LiZn, (001) film, about 7 Å thick
functional: DFT (LDA)
work function: 3.53 eV

BiRb2K (F-43m, cubic)
functional: r2SCAN+D3(BJ)
mean electron mass: 0.11 electron masses

InAl$_2$P$_2$As (Imm2), neutral indium monovacancy, relative to the pure elements, supercell of 30 atoms
functional: DFT-PBEsol
defect formation energy: 3.49 eV

ZrSnC$_2$ (P$\bar{4}$m2)
functional: PET-OMAD-S (machine-learned potential)
volume: 16.2 Å³ per atom

Ba$_2$SrTi$_3$O$_9$ (Cmmm)
functional: DFT-PBE
lattice constant a: 5.662 Å
lattice constant b: 16.96 Å
lattice constant c: 4.000 Å
density: 5.617 g/cm³
mean distance to the nearest neighbour: 2.158 Å
mean distance from Ti to its 6 nearest neighbours: 2.001 Å

orthorhombic Cd$_2$SnO$_4$(010) slab, 5.0 Å slab
functional: DFT (LDA)
electron affinity: 5.22 eV

TaMo3S8 (P-6m2)
functional: r2SCAN+D3(BJ)
energy of formation: -1.09 eV per atom

ordered Si$_{0.5}$Sn$_{0.5}$ (P1), neutral silicon self-interstitial, 24 atoms/cell
functional: DFT-PBEsol
largest shift of a host atom: 1.542 Å

rocksalt KCl(001) slab (Fm$\bar{3}$m), 18.7 Å slab
functional: DFT-PBEsol
ionization potential: 6.25 eV
observed: KCl (Fm-3m): ionisation energy 8.72 eV (photoelectric threshold)

Sc$_2$TiSiO$_7$ (Cm)
functional: DFT-PBEsol
shear modulus (Hill average): 57.58 GPa
Young's modulus (Hill average): 152.7 GPa
highest zone-centre vibration of the computed cell: 994.7 cm⁻¹
energy of mixing from Sc2Si2O7 and Sc2Ti2O7 in the C2/m structure: 7.624 meV/atom
Poisson's ratio (Hill average): 0.326
longitudinal speed of sound in a polycrystal: 8.067 km/s

Li$_2$Mg$_3$As$_2$Se (P4/mmm), magnesium-site antimony (9-fold site), 16.7% Sb doping
functional: DFT-PBEsol
lattice constant a: 3.880 Å
lattice constant c: 10.15 Å
mean distance from the doped site to its 9 nearest neighbours: 2.817 Å
change in volume per atom: 3.670 %

B1 YSb(001) slab, 18.6 Å slab
functional: DFT-r2SCAN
work function: 4.16 eV

coloradoite (HgTe), (110) face, 14.0 Å slab
functional: DFT-PBE
remark: doubtful: it includes the strain energy of another functional's geometry
surface energy: 0.10 J/m²

TiNbB2 (Amm2)
functional: DFT (LDA)
density of states within about 0.4 eV of the Fermi level: 0.425 states/eV per atom

W$_2$S$_5$O (I4/mmm)
functional: PET-OMAD-S (machine-learned potential)
bulk modulus: 117 GPa

GaAl$_2$Sb$_3$ (Imm2)
functional: DFT-PBE
lattice constant a: 4.408 Å
lattice constant b: 13.21 Å
lattice constant c: 6.219 Å
density: 4.484 g/cm³
mean distance to the nearest neighbour: 2.694 Å
shortest distance between two atoms: 2.692 Å